With ωB97X-D3(BJ), we obtain for gaseous MoBr2(CO)4 (name: dibromotetracarbonylmolybdenum) a distance from the molybdenum centre to a ligand bromine atom of 2.495 angstrom, a distance from the molybdenum centre to a ligand carbon atom of 2.109 angstrom, a Br–Mo–Br valence angle of 180 deg, a θ(Br–Mo–C) of 90 deg, a θ_min(C–Mo–C) of 90 deg and a maximum C–Mo–C valence angle of 180 deg.
With RPBE, we obtain for interstitial B segregated to the NiAl(110)/α-quartz SiO2(0001) interface with O termination of the SiO2 (one solute atom per 1.74 nm², with SiO2 strained 2.9% and 0.8% to fit a 15:8 surface-cell match at 30° rotation) (remark: the same calculation in r2SCAN missed its lab check; an idealized interface, with no sites tried inside the SiO2; the partner has distorted; the fracture surfaces are metastable; the conductor would break within itself first; the bare oxygen-rich face may have a lower form) a Rice-Wang ΔW_sep per solute, solute retained on the cleaved NiAl surface (< 0 embrittling) of 0.50 eV.
Calculations on the surface reaction Rh(CH2CHCH2)3_ads → Rh(CH2CHCH2)2_ads + CH2CHCH2_ads over Rh(111) with rev-vdW-DF2 (remark: it probably has a faster way to split; the saddle is mainly another motion than the bond's breaking) yield a Rh-C bond length in the transition state (breaking bond) of 2.65 angstrom, a rigid-slab imaginary frequency at the first-order saddle point, given as a positive number of 113 cm⁻¹, a net Bader charge of the adsorbate at the transition state of 0.17 e and a ZPE correction to E_a,fwd of -0.07 eV.
Calculations on a single SnTe sheet adopting the SnS crystal structure (at +2% strain along the armchair axis with the other axis held, in a form with no polar shift, on the polar form's lattice) with DFT-PBEsol (remark: not checked against measurements) yield a total energy with respect to the polar structure of 0.88 meV per 4-atom cell.
With BEEF-vdW + harmonic transition-state theory on rescaled rev-vdW-DF2 geometries and vibrations, we obtain for migration of the N atom from a deeper site toward the Si-terminated (011) surface of IrSi (axes b < a < c, 1.3 N atoms/nm², from its most stable site 2.15 to 4.3 Å deep to that up to 2.15 Å deep) (remark: not checked against measurements; a whole plane shifted sideways, so it may depend on the slab's size) a base-10 logarithm of the rate constant in s⁻¹ at 200 °C of 0.1, a base-10 logarithm of the rate constant in s⁻¹ at 300 °C of 2.3 and a base-10 logarithm of the rate constant in s⁻¹ at 400 °C of 3.9.
With DFT-HSE06, we obtain for a Hf vacancy (V_{Hf}) in hafnon (hafnium silicate) (charge -1, spin 1/2, about C1 symmetry, nucleus: Si with 4 O at 1.63 Å, 3.45 Å from the atom with the most spin) (remark: this charge is never the stable one; the isotropic part lacks core polarization) a smallest-magnitude principal value of the ²⁹Si hyperfine tensor of 0.33 MHz, an intermediate-magnitude principal value of the ²⁹Si hyperfine tensor of 1.42 MHz and a ²⁹Si principal hyperfine coupling constant of largest magnitude of 1.50 MHz.
With HSE06 ΔSCF on r2SCAN+rVV10 geometries, we obtain for a Mo atom (in ClMoO2; bonded to 2 O and Cl, and to Si of the surface) of the adsorbed product of the step Si-H* + MoO2Cl2 → Si-MoO2Cl* + HCl on hydrogen-terminated silicon (111) with one hydrogen atom on each outermost silicon atom (at a coverage of 0.87/nm²) (remark: not checked against measurements; the product may have lower forms; less sure, as electrons probably drifted into a level that the hole pulls down; less sure for a transition metal in a compound) an E_B(Mo 3d5/2) − E_B(Mo 3d5/2, Mo bonded to 2 O and 2 Cl in MoO2Cl2 gas) of -4.12 eV.
With r2SCAN+rVV10+SOC, we obtain for an S atom at an interstitial site inside a suspended 2H-MoS2 monolayer (remark: the same atoms are lower as another defect; such values missed their lab check) a charge-state transition level (+2/+1) referenced to the VBM of -0.26 eV, a charge-state transition level (+2/+1) under the CBM of 1.99 eV, an absolute (+2/+1) transition level (vacuum level = 0) of -6.38 eV, a charge-state transition level (+1/0) referenced to the VBM of 0.39 eV, a charge-state transition level (+1/0) under the CBM of 1.34 eV and an absolute (+1/0) transition level (vacuum level = 0) of -5.73 eV.
With transition-state theory on r2SCAN+rVV10, we obtain for the reaction O-[C3H9Si]* + MoO2Cl2 → O-MoOCl2(O[C3H9Si])* at a full inhibitor layer of (diethylamino)trimethylsilane (bound by SiMe3(NEt2) + H* → SiC3H9* + C4H11N; 2.7 per nm²) on amorphous Al2O3 with 7.2 OH per nm² (1.11 nm² cell, gas at 10 Pa) (remark: not checked against measurements; one patch of a glass that a learned potential made; the product can fall back, so it assumes a further step that takes 1 s; the slab has a lower form; with estimated vibrations) a common logarithm of the net per-site reaction rate in s⁻¹ at 250 °C, competition from other reactions ignored of -9.6, a common logarithm of the net per-site reaction rate in s⁻¹ at 400 °C, competition from other reactions ignored of -10.4 and a common logarithm of the net per-site reaction rate in s⁻¹ at 550 °C, competition from other reactions ignored of -11.1.
With HSE06-D3(BJ)//r2SCAN+rVV10, we obtain for the reaction Mo(CO)5* + H2 → Mo(CO)5(H2) (which leaves the surface) on amorphous MoO3 with 4.1 OH per nm² (a model of molybdenum's native oxide), carrying the product of Mo(CO)6 → Mo(CO)5* + CO (1.46 nm² cell) (remark: not checked against measurements; one patch of a glass that a learned potential made; the precursor's own reaction is doubtful) a ΔE_r for non-interacting reactants going to non-interacting products of 0.58 eV.
Calculations on the gas-phase reaction [Cu(iPr-amd)]2 → 2 Cu(iPr-amd) (iPr-amd: N,N'-diisopropylacetamidinato) with ωB97M(2)//PBE0-D3(BJ) (remark: not checked against measurements; the functionals disagree widely) yield a dissociation enthalpy ΔH at 298 K of 442.2 kJ/mol.
With RPBE-D3//r2SCAN+rVV10, we obtain for SiMe2Cl2 adsorbed on α-quartz SiO2(0001) with 9.7 geminal silanols per nm² (adsorbed as the whole molecule, 0.70 per square nanometre) (remark: the same calculation in r2SCAN+rVV10 missed its lab check) an adsorption energy E_ads (negative = exothermic) of -0.33 eV.
Calculations on a homoepitaxial W adatom on W(110) under 3% biaxial tensile strain with r2SCAN+rVV10 yield a closest W separation at the diffusion saddle point (lowest-barrier hop) of 2.39 angstrom, a perpendicular height at the transition state for the most favourable hop, referenced to the clean surface's highest atom of 1.85 angstrom, a q_Bader(TS), lowest-barrier hop of -0.18 e and an absolute Hirshfeld spin moment of the adatom at the saddle point of the easiest hop of 0.00 μB.
Calculations on an In atom (bonded to 5 O; to 6 O without the defect; 3.27 Å from the defect) at an O vacancy holding two H (charge +2; as one H on metal and a hydroxyl; the missing O was bonded to 2 In and 1 Ga; nearest metals Ga at 1.7 Å, In at 2.1 Å, Zn at 3.2 Å, In at 3.3 Å and Zn at 3.4 Å) in amorphous oxide with a metal composition of In:Ga:Zn = 5:1:6 with HSE06 on r2SCAN geometries (remark: such values missed their lab check, which had only other elements; a learned potential made the glass) yield a ¹¹⁵In NMR quadrupolar coupling parameter C_Q of -362 MHz.
With LAK on r2SCAN geometries, we obtain for an O atom (bonded to 2 In and 1 Ga at 1.87 to 2.39 Å) in amorphous oxide with a metal composition of In:Ga:Zn = 4:2:3 (pristine structure from quench run 4) (remark: such values missed their lab check; a learned potential made the glass; the sign means little, as η is near 1) a ¹⁷O C_Q of 3.03 MHz.
With RPBE//rev-vdW-DF2, we obtain for BC on Si-terminated tetragonal WSi2(112) (remark: the same calculation in rev-vdW-DF2 missed its lab check) a reaction energy to form it from the gases BH3, CH4 and H2 of 1.33 eV.
Calculations on CH3CH(C)NCHCNC(CH2)CH2(ads) on Ni(111) with optB88-vdW//rev-vdW-DF2 (remark: the same calculation in rev-vdW-DF2 missed its lab check) yield a reaction energy to form it from the gases CH4, NH3 and H2 of 8.78 eV.
Calculations on the gas-phase dissociative ionization e⁻ + MoCpF → MoCp⁺ + F + 2 e⁻ with B2GP-PLYP-D3(BJ)//ωB97X-D3(BJ) (remark: not checked against measurements) yield a reaction threshold energy from thermochemistry at 0 K of 12.26 eV.
With DFT-PBEsol, we obtain for randomly distributed Al vacancies in Ni5Al3 [Cmmm, orthorhombic] (6.2 defects per 100 lattice sites, i.e. 17% of the Al sublattice) a root-mean-square displacement of atoms from their ideal lattice positions of 0.17 angstrom and a largest principal strain against the perfect crystal at equal volume (in any cell, uncertain by up to 2 points) of 1.3 %.
With DFT-PBEsol, we obtain for Sc/P co-substituted Pca2₁ HfO2 (Sc on 9.38% of cation sites, P on 9.38% of cation sites) (fully relaxed, one Hf26Sc3P3O64 special quasirandom structure (SQS), single-domain, x_1 along the long axis and x_3 along P, with P referenced to fluorite) (remark: not checked against measurements; functionals disagree widely) a piezoelectric constant e33 of -0.49 C/m².
With RPBE, we obtain for interstitial S in Ir [Fm-3m] (remark: not checked against measurements) a ΔE_f relative to the most stable S site of 2.30 eV.
Calculations on an anatase cell of 12 TiO2 units in which gadolinium replaces 2 of the titanium atoms and 1 oxygen atom is missing (lowest in energy of the arrangements tried, cell shape and volume relaxed, space group P1) with r2SCAN+rVV10 (remark: not checked against measurements; the anatase cell is partly reconstructed) yield an avg. bond distance for Ti of 1.915 angstrom, a minimum bond length around Ti of 1.798 angstrom, a Ti effective coordination number of 5.1, a maximum displacement of titanium atoms from their ideal sites of 0.67 angstrom, an avg. bond distance for Gd of 2.321 angstrom and a minimum bond length around Gd of 2.192 angstrom.
With LAK on r2SCAN geometries, we obtain for an O atom (bonded to 2 In and 1 Ga at 1.86 to 2.11 Å) in amorphous InGaZnO4 (defect-free, quenched sample 6) (remark: such values missed their lab check; a learned potential made the glass) a ¹⁷O C_Q of 5.46 MHz.
Calculations on Ta in an interstitial position (Ta_{i}) in monoclinic hafnia with DFT-r2SCAN (remark: this charge state isn't settled) yield a Bader charge on Ta for defect charge state q = +3 of 2.18 e.